Simulation summary

bare germanium (001) wafer surface, 2×1 reconstructed, reaction SiH3Cl(g) → SiH2Cl* + H* (dissociative adsorption; SiH2Cl goes to the Sn atom and H to the Ge atom) at neighbouring atoms of two dimers in one row (bare Ge and bare Sn), 2.56 nm² simulation cell; r2SCAN+rVV10; d(Si-Sn) of the new bond, product: 2.57 angstrom; d(H-Ge) of the new bond, product: 1.54 angstrom